{"compound": "Cs3Er2Br9", "space_group": "R-3c", "method": "r2SCAN+rVV10", "mean Bader charge (Cs) [e]": 0.87, "mean Bader charge (Er) [e]": 2.00, "mean Bader charge (Br) [e]": -0.73}
{"compound": "CoRu4Ir4", "space_group": "I4/mmm", "method": "DFT-r2SCAN", "reflectance (450 nm) [%]": 73, "reflectance (550 nm) [%]": 76, "reflectance (633 nm) [%]": 76, "reflectance (650 nm) [%]": 77}
{"compound": "Ba4RhAu2", "space_group": "C2/m", "method": "DFT-r2SCAN", "plasma frequency [eV]": 2.46, "rms Fermi velocity [×10⁵ m/s]": 3.50, "resistivity times mean free path [×10⁻¹⁶ Ω m²]": 30.6, "lowest plasma frequency [eV]": 2.29, "highest plasma frequency [eV]": 2.65, "resistivity times mean free path along best axis [×10⁻¹⁶ Ω m²]": 27.7}
{"compound": "C20H28CoN4O12", "space_group": "P-1", "method": "r2SCAN+rVV10", "magnetic moment [μB/atom]": 0.0}
{"compound": "Rb2CaBe2S4", "space_group": "C2/m", "method": "DFT-r2SCAN", "electrons per atom (filled shells, Rb 4p)": 6.0, "band centre from the valence band top (filled shells, Rb 4p) [eV]": -10.76, "electrons per atom (filled shells, S 3p)": 5.0, "band centre from the valence band top (filled shells, S 3p) [eV]": -1.97}
{"compound": "Sr14Nb6O29", "space_group": "P1", "method": "DFT-r2SCAN", "mean Bader basin volume (Sr) [Å³]": 17.2, "mean Bader basin volume (Nb) [Å³]": 9.9, "mean Bader basin volume (O) [Å³]": 16.1}
{"compound": "Ca2Rh3ZnGe4", "space_group": "P-4m2", "method": "DFT-r2SCAN", "quadrupole coupling size (Zn) [MHz]": 4.32, "highest NQR line (Zn) [MHz]": 1.30}
{"compound": "HfFeH3", "space_group": "Cmcm", "method": "r2SCAN shifted to the HSE06 gap", "refractive index at 589 nm (along a)": 4.37, "refractive index at 589 nm (along b)": 3.98, "refractive index at 589 nm (along c)": 4.01}
{"compound": "ErPSe4", "space_group": "P-1", "method": "DFT-HSE06", "remark": "4f levels left out", "theoretical band gap [eV]": 1.9}
{"compound": "Ca2FeAlO5", "space_group": "Pnma", "method": "DFT-HSE06", "sizes of the largest moments within atomic spheres (Fe) [μB]": 3.75, "sizes of the largest moments within atomic spheres (O) [μB]": 0.18}
{"compound": "Ba4BiI5", "space_group": "Immm", "method": "r2SCAN+rVV10", "gap slope with pressure [meV/GPa]": -88.6, "theoretical gap slope with log volume [eV]": 1.70, "theoretical least direct gap slope with log volume [eV]": 1.70, "hydrostatic bulk modulus [GPa]": 19.2}
{"compound": "C7H15NO4", "space_group": "P21", "method": "r2SCAN+rVV10", "volume [Å³/atom]": 7}
{"compound": "EuOsO4", "space_group": "P-1", "method": "DFT-r2SCAN", "nearest neighbours (Os–O) [Å]": 1.88, "nearest neighbours (Eu–O) [Å]": 2.24}
{"compound": "Sc2CoSn6", "space_group": "Cmmm", "method": "DFT-r2SCAN", "reflectance (450 nm) [%]": 54, "reflectance (550 nm) [%]": 57, "reflectance (633 nm) [%]": 58, "reflectance (650 nm) [%]": 58}
{"compound": "Ag5(BF4)2F4", "space_group": "P-1", "method": "DFT-r2SCAN", "elastic constant (C44) [GPa]": 12.1, "elastic constant (C55) [GPa]": 10.2, "elastic constant (C66) [GPa]": 11.5, "elastic constant (C14) [GPa]": 2.1, "elastic constant (C15) [GPa]": 1.5, "elastic constant (C16) [GPa]": 7.0}
{"compound": "Tl2ThTeO6", "space_group": "Fm-3m", "method": "DFT-r2SCAN", "electron effective mass [m_e]": 0.47}
{"compound": "MnVF6", "space_group": "P-1", "method": "r2SCAN+U", "mean Bader charge (Mn) [e]": 1.73, "mean Bader charge (V) [e]": 2.45, "mean Bader charge (F) [e]": -0.70}
{"compound": "La2AlSi3", "space_group": "Imm2", "method": "DFT-r2SCAN", "electrons per atom (filled shells, La 5d)": 2.3, "band centre from the Fermi level (filled shells, La 5d) [eV]": -2.52, "electrons per atom (filled shells, La 4f)": 0.2, "band centre from the Fermi level (filled shells, La 4f) [eV]": -1.80, "electrons per atom (filled shells, Al 3p)": 2.1, "band centre from the Fermi level (filled shells, Al 3p) [eV]": -3.33}
{"compound": "ZrTaIr2", "space_group": "Amm2", "method": "DFT-r2SCAN", "electrons per atom (filled shells, Zr 4d)": 3.0, "band centre from the Fermi level (filled shells, Zr 4d) [eV]": -3.01, "electrons per atom (filled shells, Ta 5d)": 3.8, "band centre from the Fermi level (filled shells, Ta 5d) [eV]": -2.96, "electrons per atom (filled shells, Ir 5d)": 7.9, "band centre from the Fermi level (filled shells, Ir 5d) [eV]": -3.35}
{"compound": "K3Tl2GaBr6", "space_group": "C2/m", "method": "r2SCAN+rVV10", "mean Bader basin volume (K) [Å³]": 21.7, "mean Bader basin volume (Tl) [Å³]": 32.9, "mean Bader basin volume (Ga) [Å³]": 26.2, "mean Bader basin volume (Br) [Å³]": 43.1}
{"compound": "Sc6BiAs2Te3", "space_group": "C2/m", "method": "DFT-r2SCAN", "reflectance (450 nm) [%]": 34, "reflectance (550 nm) [%]": 34, "reflectance (633 nm) [%]": 33, "reflectance (650 nm) [%]": 34}
{"compound": "VMn11Ga2Al2", "space_group": "R-3m", "method": "DFT-r2SCAN", "site moments (V) [μB]": -2.05, "site moments (Ga) [μB]": -0.06, "site moments (Al) [μB]": -0.07}
{"compound": "ScNb2Co9", "space_group": "R-3m", "method": "DFT-r2SCAN", "formation energy [eV/atom]": -0.1}
{"compound": "Ca2AlMoO5", "space_group": "Cc", "method": "r2SCAN+U", "mean Bader charge (Ca) [e]": 1.58, "mean Bader charge (Al) [e]": 2.55, "mean Bader charge (Mo) [e]": 1.92, "mean Bader charge (O) [e]": -1.52}
{"compound": "ScMoO4Br", "space_group": "C2/m", "method": "DFT-r2SCAN", "electron effective mass [m_e]": 1.50}
{"compound": "CaMg4Ag2", "space_group": "Cmmm", "method": "DFT-r2SCAN", "electrons per atom (filled shells, Ag 4d)": 9.9, "band centre from the Fermi level (filled shells, Ag 4d) [eV]": -5.22}
{"compound": "Ir2InB", "space_group": "Imm2", "method": "DFT-r2SCAN", "resistivity times mean free path along worst axis [×10⁻¹⁶ Ω m²]": 22.2}
{"compound": "NbRh3Zn2", "space_group": "P4/mmm", "method": "DFT-r2SCAN", "mean Bader charge (Nb) [e]": 1.42, "mean Bader charge (Rh) [e]": -0.74, "mean Bader charge (Zn) [e]": 0.39}
{"compound": "V2MoCo", "space_group": "P4/mmm", "method": "DFT-r2SCAN", "colour CIELAB (L*)": 84, "colour CIELAB (a*)": -1, "colour CIELAB (b*)": 6, "colour CIELAB (C*)": 6}
{"compound": "Sr2BiGaSe5", "space_group": "Cmc21", "method": "r2SCAN+rVV10", "electron mass (along a) [m_e]": 0.14, "electron mass (along c) [m_e]": 0.31, "electron mass (along b) [m_e]": 0.57}
{"compound": "Y8Ge5Te", "space_group": "I-4", "method": "DFT-r2SCAN", "plasma frequency [eV]": 1.43, "rms Fermi velocity [×10⁵ m/s]": 1.96, "resistivity times mean free path [×10⁻¹⁶ Ω m²]": 50.3, "lowest plasma frequency [eV]": 1.34, "highest plasma frequency [eV]": 1.61, "resistivity times mean free path along best axis [×10⁻¹⁶ Ω m²]": 40.8}
{"compound": "Au3GaSn", "space_group": "C2/m", "method": "DFT-r2SCAN", "plasma frequency [eV]": 5.75, "rms Fermi velocity [×10⁵ m/s]": 8.94, "resistivity times mean free path [×10⁻¹⁶ Ω m²]": 14.2, "lowest plasma frequency [eV]": 5.35, "highest plasma frequency [eV]": 6.21, "resistivity times mean free path along best axis [×10⁻¹⁶ Ω m²]": 12.7}